Computed values

Calculations on the (100) cubic GeMg₃N surface (space group Pm3̄m) (slab: large) with r2SCAN yield an adsorption energy of Cl by r2SCAN of -2.10 eV.